{"formula": "NiNb2O6", "sg": "Pbcn", "xc": "r2SCAN+U", "D_calc [g/cc]": 5.61, "energy above the convex hull of competing phases [meV/atom]": -41}
{"formula": "Ga1 Hf4 N2 Pb1 Tl1", "sg": "Pmn21, No. 31", "xc": "r2SCAN", "D_calc [g/cc]": 12.75, "energy above the convex hull of competing phases [meV/atom]": 119, "E_coh [eV atom⁻¹]": 5.69, "electronic density of states at the Fermi level N(EF) [per eV per atom]": 0.35}
{"formula": "O11 P2 Si3", "sg": "P1, No. 1", "xc": "r2SCAN+rVV10", "D_calc [g/cc]": 2.58, "energy above the convex hull of competing phases [meV/atom]": 22, "E_coh [eV atom⁻¹]": 6.03}
{"formula": "As2 Be1 Sr2", "sg": "P42/mcm, No. 132", "xc": "r2SCAN+rVV10", "D_calc [g/cc]": 4.46, "E_coh [eV atom⁻¹]": 3.84}
{"formula": "Cu1 F32 Sr3 Y8", "sg": "P1, No. 1", "xc": "r2SCAN0", "D_calc [g/cc]": 4.78, "energy above the convex hull of competing phases [meV/atom]": 56}
{"formula": "Ba2 H4 Pd1", "sg": "Pnma, No. 62", "xc": "r2SCAN+rVV10", "D_calc [g/cc]": 5.22, "E_coh [eV atom⁻¹]": 3.20}
{"formula": "C2 Ti1 V1", "sg": "P4/nmm, No. 129", "xc": "r2SCAN", "D_calc [g/cc]": 5.37, "energy above the convex hull of competing phases [meV/atom]": 51, "E_coh [eV atom⁻¹]": 6.89, "electronic density of states at the Fermi level N(EF) [per eV per atom]": 0.43}
{"formula": "Ir2Te3Se3", "sg": "Pmn21", "xc": "r2SCAN+rVV10", "D_calc [g/cc]": 9.03, "energy above the convex hull of competing phases [meV/atom]": -6, "E_coh [eV atom⁻¹]": 4.14}
{"formula": "ZnSeO4", "sg": "Pnma", "xc": "r2SCAN+rVV10", "D_calc [g/cc]": 4.72, "energy above the convex hull of competing phases [meV/atom]": -42, "E_coh [eV atom⁻¹]": 3.71}
{"formula": "zircon-type calcium chromate", "xc": "r2SCAN+U", "D_calc [g/cc]": 3.17, "energy above the convex hull of competing phases [meV/atom]": -159, "experiment": "density 3.22 g/cm³ (293 K)"}
{"formula": "Cl1 O12 Sb4 Tl2 Y1", "sg": "R-3, No. 148", "xc": "r2SCAN+rVV10", "D_calc [g/cc]": 6.34, "energy above the convex hull of competing phases [meV/atom]": 8, "E_coh [eV atom⁻¹]": 4.60}
{"formula": "sulfur trioxide (SO3)", "sg": "P212121, No. 19", "xc": "SCAN", "D_calc [g/cc]": 2.43, "experiment": "SO3 (γ, Pna21): density 2.29 g/cm³"}
{"formula": "Be1 In2 O4", "sg": "Pnma, No. 62", "xc": "r2SCAN", "D_calc [g/cc]": 6.33, "E_coh [eV atom⁻¹]": 4.99}
{"formula": "Sr3Ga2O6", "sg": "I4/mmm", "xc": "r2SCAN+rVV10", "D_calc [g/cc]": 5.59, "energy above the convex hull of competing phases [meV/atom]": 3, "E_coh [eV atom⁻¹]": 5.35}
{"formula": "Ge1 S8 Sc2 Zr2", "sg": "C2/m, No. 12", "xc": "r2SCAN", "D_calc [g/cc]": 3.31, "energy above the convex hull of competing phases [meV/atom]": 66, "E_coh [eV atom⁻¹]": 5.26}
{"formula": "FeTi6GeO16", "sg": "Pmmn", "xc": "r2SCAN+U", "D_calc [g/cc]": 4.52, "energy above the convex hull of competing phases [meV/atom]": 48}
{"formula": "Cd1 O7 Pb1 Ru2", "sg": "Imma, No. 74", "xc": "r2SCAN", "D_calc [g/cc]": 7.89, "energy above the convex hull of competing phases [meV/atom]": -13, "E_coh [eV atom⁻¹]": 4.53, "electronic density of states at the Fermi level N(EF) [per eV per atom]": 0.22}
{"formula": "Zr4As2O13", "sg": "C2", "xc": "r2SCAN", "D_calc [g/cc]": 4.39, "energy above the convex hull of competing phases [meV/atom]": 164, "E_coh [eV atom⁻¹]": 6.15}
{"formula": "Ni5Nb3O12", "sg": "R3", "xc": "r2SCAN+U", "D_calc [g/cc]": 5.94, "energy above the convex hull of competing phases [meV/atom]": 101}
{"formula": "O7 Ti1 V2", "sg": "Pa-3, No. 205", "xc": "r2SCAN", "D_calc [g/cc]": 2.77, "energy above the convex hull of competing phases [meV/atom]": -18, "E_coh [eV atom⁻¹]": 6.14}
{"formula": "Al1 Mg1 Re2", "sg": "P4mm, No. 99", "xc": "PBEsol", "D_calc [g/cc]": 11.62, "energy above the convex hull of competing phases [meV/atom]": 136, "electronic density of states at the Fermi level N(EF) [per eV per atom]": 0.39}
{"formula": "anilite Cu7S4", "xc": "r2SCAN+rVV10", "D_calc [g/cc]": 5.78, "energy above the convex hull of competing phases [meV/atom]": 10, "E_coh [eV atom⁻¹]": 3.98, "electronic density of states at the Fermi level N(EF) [per eV per atom]": 0.38, "experiment": "density 5.68 g/cm³ (anilite, X-ray density)"}
{"formula": "Ba15GdSc16O40", "sg": "Pm", "xc": "r2SCAN", "D_calc [g/cc]": 5.31, "energy above the convex hull of competing phases [meV/atom]": 37, "E_coh [eV atom⁻¹]": 6.37}
{"formula": "As1 Se2", "sg": "C2/m, No. 12", "xc": "r2SCAN+rVV10", "D_calc [g/cc]": 5.19, "energy above the convex hull of competing phases [meV/atom]": 37, "E_coh [eV atom⁻¹]": 2.90}